Computed values

At the r²SCAN+rVV10//rev-vdW-DF2 level, the reaction acac* → CH3C(CH)O* + CH3CO* on Al-terminated NiAl(100) (acac: acetylacetonate) (remark: not checked against measurements) shows a surface reaction energy ΔE, each adsorbate in its own cell of -0.61 eV.
According to optB88-vdW//rev-vdW-DF2, the reaction CH2CH* → CH2C* + H* on Ir(100) (remark: not checked against measurements) has a surface reaction energy ΔE, each adsorbate in its own cell of -0.20 eV.
According to rev-vdW-DF2, the formation of acac* and O* from CH<sub>3</sub>C(O)<sub>2</sub>CHC(CH<sub>3</sub>)O* on the (111) surface of Pt (acac: acetylacetonate) (remark: not checked against measurements) has a surface reaction energy ΔE, each adsorbate in its own cell of -0.24 eV.
At the optB88-vdW//rev-vdW-DF2 level, the reaction Mo((CH3)3CN)(N(CH3)2)* → Mo(N(CH3)2)* + (CH3)3CN* on Mo/Si-terminated tetragonal MoSi2(110) (remark: this method puts whole depositions too far uphill) shows a surface reaction energy ΔE, each adsorbate in its own cell of 0.38 eV.
According to RPBE//r²SCAN+rVV10, the etch step *RuF3 + *F → RuF4(g) (the Ru is an adatom, and takes F from the terrace) on F-covered RuAl(110) (4.0 F/nm² on the terrace) (lateral cell area of 1.00 nm²) (remark: not checked against measurements; a structure isn't fully relaxed; its electronic state is in doubt; r2SCAN+rVV10's magnetism here may be an artefact) has an energy of reaction forming the adsorbed product, lowest-energy structure found of 0.09 eV.
According to rev-vdW-DF2, the reaction Rh(hfac)(CO)2* → Rh(CO)2* + hfac* on Rh(111) precovered with 2.5 I per nm² (1.57 nm² cell, hfac: hexafluoroacetylacetonate) (remark: this method puts whole depositions too far uphill; a ligand is bound by another atom than usual) has a surface reaction energy ΔE, each adsorbate in its own cell of -0.04 eV.
According to RPBE//r²SCAN+rVV10, the reaction O-AlBr2* + H2O → O-AlBr(OH)* + HBr (co-reactant's ligand exchange; following O-H* + AlBr3 → O-AlBr2* + HBr; the grafted Al is bonded to one O and one OH of the surface) on α-cristobalite SiO<sub>2</sub>(101) slab with 4.9 single Si–OH groups per square nanometer of surface (periodic cell with a 1.63 nm² cross section) (remark: not checked against measurements) has a net energy change from isolated reactants to isolated products of 0.46 eV and an E<sub>rxn</sub> at the preferred site among those considered (non-interacting reactants to non-interacting products) of 0.03 eV.
According to r²SCAN on r²SCAN+rVV10 geometries, the reaction Si-Si + HBr → Si-Br + H-Si of one molecule with one Si-Si bond in hydrogenated amorphous silicon, with 10% H (modelled as H12Si108) (at one 2.35 Å bond picked as typical, with the attacked Si bonded to 4 Si, and the leaving Si to 4 Si at angles of 98°, 100° and 102° to the bond) (remark: the same calculation in r2SCAN+rVV10 missed its lab check on reaction energies; a learned potential made the glass; some cells of the glass have a lower form; the molecule splits at another bond first) has a reaction energy ΔE referenced to the isolated molecule and the bare glass, negative if favorable of 2.26 eV.
According to r²SCAN+rVV10//rev-vdW-DF2, the reaction Zn(iPr-amd)(C2H5)* → Zn(iPr-amd)* + C2H5* on Cu(111) (iPr-amd: N,N'-diisopropylacetamidinate) (remark: this method puts whole depositions too far uphill) has a surface reaction energy ΔE, each adsorbate in its own cell of 0.01 eV.
At the optB88-vdW//rev-vdW-DF2 level, the reaction Si<sub>3</sub>H<sub>8</sub>* → SiH<sub>3</sub>SiH<sub>2</sub>* + SiH<sub>3</sub>* on Ni/Si-terminated NiSi(111) precovered with 2.6 PF<sub>3</sub> per nm² (simulation cell of 1.16 nm² in the surface plane) (remark: not checked against measurements; an adsorbed state may be short-lived) shows a surface reaction energy ΔE, each adsorbate in its own cell of -1.31 eV.
At the RPBE//rev-vdW-DF2 level, the reaction BH3* → BH2* + H* on Ru(0001) precovered with 11.8 F per nm² (1.02 nm² cell) (remark: not checked against measurements) shows a surface reaction energy ΔE, each adsorbate in its own cell of 0.07 eV.
At the r²SCAN+rVV10//rev-vdW-DF2 level, the reaction Me-amd* → CH3NC(CH2)NCH3* + H* on Al/Cu-terminated θ-CuAl2(101) (Me-amd: N,N'-dimethylacetamidinate) (remark: not checked against measurements) shows a surface reaction energy ΔE, each adsorbate in its own cell of 0.50 eV.
At the r²SCAN+rVV10//rev-vdW-DF2 level, the reaction Al(N(CH3)2)3* + Ni(tmeda)Cl2* → Al(N(CH3)2)3Cl* + Ni(tmeda)Cl* on Al-terminated Ni2Al3(10-11) (tmeda: tetramethylethylenediamine) (remark: this method puts whole depositions too far uphill) shows a surface reaction energy ΔE, each adsorbate in its own cell of -0.35 eV.
At the RPBE//r²SCAN+rVV10 level, the ligand transfer F* + TaCl5 → Cl* + TaFCl4, which hands Cl to a top Al atom (originally bonded to 3 O and 3 F) on fluorinated alpha-Al<sub>2</sub>O<sub>3</sub>(0001), 15.3 F/nm² (lateral cell area of 1.37 nm²) (remark: not checked against measurements; a surface atom is also pulled from its site) shows a ΔE from separated reactants to adsorbed products, prior to desorption of 2.20 eV.
According to rev-vdW-DF2, the reaction Ti(N(CH3)2)4* + H* → Ti(N(CH3)2)3* + HN(CH3)2* on Si/Ti-terminated C54-TiSi2(131) (axes a < b < c) (remark: this method puts whole depositions too far uphill) has a surface reaction energy ΔE, each adsorbate in its own cell of -1.80 eV.
At the rev-vdW-DF2//r²SCAN+rVV10 level, the reaction NH3(g) → NH2* + H* (dissociative adsorption; NH2 goes to the B atom and H to the N atom) at two bonded surface atoms (bare B and bare N) on bare GaN(10-10) (1.32 nm² slab cell) (remark: not checked against measurements) shows a reaction energy from separated reactants to product of -1.13 eV.